Computed values

Calculations on orthorhombic BiCdS2Cl in Pnma with r²SCAN+rVV10 yield a calculated energy gap of 2.4 eV. Calculations on Ba2Ca2Bi3 in C2/m with r²SCAN+rVV10 yield a total magnetic moment per atom of 0.0 μB per atom.